First-principles data

MgPt₆Al (P4/mmm) by DFT (r2SCAN) -> average DOS within approximately ±0.4 eV of the Fermi level 0.646 states/eV per atom
cubic antiperovskite Ca₃GeO, scandium substituting for calcium (Sc_Ca), 1-in-24 replacement by DFT (PBEsol) -> calculated highest occupied to lowest unoccupied eigenvalue gap 0.000 eV
Rb₄TeSSe₄ (Cm) by DFT (PBEsol) -> enthalpy of formation -0.80 eV atom⁻¹
CrPt₅As (P4/mmm), neutral platinum vacancy (V_Pt) (12-fold site), simulation box of 28 atoms by DFT (PBEsol) -> mean outward relaxation of the nearest neighbours around the defect -0.066 Å, greatest distance moved by any host atom 0.095 Å
Nb₂O₂F₃ (001) (C2/c), t_film = 8.1 Å by r2SCAN+rVV10 -> E_surf 1.32 J m-2
In₅As₃Sb₂ (100) (C2/m), t_film = 9.3 Å by hybrid DFT (HSE06) (remark: doubtful: it includes the strain energy of another functional's geometry) -> E_surf 0.41 J m-2
Pr₂Fe₂O₃Se₂ (100) (I4/mmm), t_film = 3.9 Å by PBEsol+DMFT -> largest paramagnetic-state d-shell local moment at long times 3.782 μ_B, instantaneous d-shell moment (maximum over sites) 3.819 μ_B
CuMnBiSe3 (P21/m), (001) surface, 16.5 Å film by hybrid DFT (HSE06) (remark: not the ground state) -> E_surf 0.43 J m-2
MoMnGaC (P3̄m1) by DFT (r2SCAN) -> net spin moment 0.60 μ_B/atom
Zr₂TiPdNi₃As₄ (P1), neutral hydrogen interstitial defect (Hᵢ), pure-element reservoirs, 33-atom supercell by DFT (PBEsol) -> ΔEf 0.37 eV
BaCa₄Te₅ (C2/m) by DFT (r2SCAN) -> direction-averaged hole mass mh (harmonic mean) 0.369 m_0
CaSb2S4 (P1) by DFT (PBEsol) -> calculated largest eigenvalue gap in the neighborhood of the Fermi level 1.183 eV, calculated highest occupied to lowest unoccupied eigenvalue gap 1.183 eV
ferroelectric lithium metatantalate, selenium substituting for oxygen (Se_O), 1-in-24 replacement by r2SCAN+D3(BJ)-ATM -> calculated largest eigenvalue gap in the neighborhood of the Fermi level 2.313 eV, calculated highest occupied to lowest unoccupied eigenvalue gap 2.313 eV; vs experiment: undoped LiTaO3 (R3c): band gap 4.7 eV
NiPt (P3m1) by DFT-LDA -> net spin moment 0.48 μ_B/atom; vs experiment: NiPt (disordered, Fm-3m): saturation moment per atom 0.25 μB (disordered, vibrating sample magnetometer)
CoSe (R-3m), sheet, 1 layer by DFT (r2SCAN) -> average DOS within approximately ±0.2 eV of the Fermi level 0.810 states/eV per atom
YbRu2Si2, (100) film, about 8 Å thick, with Au for the outermost Ru by TM -> workfunction 4.28 eV